DFT results

[r²SCAN+U] NiAlCrO4 (Imma): D_calc = 4.92 g/cm3, energy above the convex hull of competing phases = 4 meV atom⁻¹
[r²SCAN+rVV10] cubic Cs₂TlInCl₆ (Fm3̄m): magnetic moment = 0.00 μB/atom
[G0W0 from r²SCAN, before the exciton] tetragonal Cs₃Ca₃H₂Br₇ (P4/mmm): theoretical QP gap Eg (G₀W₀, no e–h interaction) = 6.56 eV
[r²SCAN+U] monoclinic MnCrO(PO₄) (C2/c): largest site-resolved magnetic moment = 4.19 Bohr magnetons, μ_0M_s = 0.26 T, energy gain of the FM state over the most stable alternative spin configuration = -87.2 meV per magnetic atom
[r²SCAN] monoclinic RbFeO(SO₄) (P2₁): formation energy from the elements = -1.76 eV/atom
[r²SCAN] trigonal K₂IrTa₂O₉ (P3̄m1): D_calc = 7.11 g/cm3, crystal binding energy relative to isolated atoms = 5.81 eV/atom, density of states at the Fermi level = 0.093 per eV per atom
[r²SCAN] EuB2O3F2 (P31m): average volume per atom = 9.9 Å^3/atom
[r²SCAN] ZrCuSiAs-type SrFeAsF: theoretical energy band gap = 0.49 eV
[the Bethe-Salpeter equation (on r²SCAN's bands)] trigonal BaSrCaP₂ (P3m1): Bethe-Salpeter binding energy Eb of the first singlet exciton = 0.228 eV, energy separation from S1 to the first bright excitonic state = 22 meV, total oscillator strength per unit volume of the lowest-energy bright exciton = 0.51 per nm³, oscillator strength of the first bright exciton along its strongest polarization direction = 0.8 per nm³, ΔEST = 20.7 meV
[r²SCAN] HgNi3O6 (C2/m): formation energy from the elements = -0.88 eV/atom
[AFQMC on cohesion (against r²SCAN+rVV10)] monoclinic CsRbO (P2₁/m): ΔE_coh (AFQMC − DFT) = -0.11 eV/atom
[r²SCAN+rVV10] BaCu2SnS4 (Ama2): magnetic moment = 0.00 μB/atom